Mo at an interstitial site (Mo_i) in 4H-carborundum (4H polytype, charge +3, spin 3/2, about C3v symmetry, nucleus: Si with 4 C at 1.87 to 1.88 Å, 3.97 Å from the atom with the most spin, mean of 3 alike) was studied in HSE06 (remark: the ground state is unsure; the isotropic part lacks core polarization), where its smallest-magnitude principal value of the ²⁹Si hyperfine tensor equals 4.82 MHz, its ²⁹Si hyperfine parameter A2 (principal values ordered by magnitude) equals 4.85 MHz and its largest-magnitude principal value of the ²⁹Si hyperfine tensor equals 5.32 MHz. Within HSE06, a substitutional S impurity (SSi) in diamond cubic elemental silicon (No. 227) (charge +1, spin 1/2, about Td symmetry, nucleus: Si with 4 Si at 2.35 to 2.36 Å, 4.5 Å from the atom with the most spin, mean of 6 alike) (remark: the isotropic part lacks core polarization) is found to have a smallest-magnitude principal value of the ²⁹Si hyperfine tensor of -3.02 MHz, a ²⁹Si hyperfine parameter A2 (principal values ordered by magnitude) of -3.26 MHz and a largest-magnitude principal value of the ²⁹Si hyperfine tensor of -3.27 MHz.